PBEsol + Landauer transport run on Ti-terminated C49 TiSi2(010) / 7 atomic planes of Ta-terminated rock-salt TaN(111) / Ti-terminated C49 TiSi2(010) junction, written from the bottom layer up, lattice-matched with 8:12:8 surface cells, strains up to 2.9%, close-packed rows misoriented by 11° at the lower interface and 11° at the upper (remark: the same calculation in r2SCAN missed its lab check on sharp joins of pure metals; an idealized interface; may not be converged) finished: Sharvin-corrected specific resistance = 13.8 fΩ m², R̄ = 76.2 %, areal Landauer conductance = 0.05535 ×10¹⁵ S/m²
PBEsol + Landauer transport run on (505̄1) twinning boundary in the WC-type phase of TaN (remark: the same calculation in r2SCAN missed its lab check on pure metals' clean boundaries; a lower structure may exist; sensitive to the cell, as the crystal has few channels) finished: Sharvin-corrected specific resistance = 80.7 fΩ m², R̄ = 78.4 %, areal Landauer conductance = 0.009720 ×10¹⁵ S/m²
r²SCAN + Landauer transport run on (325̄4) twinning boundary in the WC-type phase of MoP (remark: this method missed its lab check on pure metals' clean boundaries) finished: Sharvin-corrected specific resistance = 2.08 fΩ m², R̄ = 58.6 %, areal Landauer conductance = 0.2817 ×10¹⁵ S/m²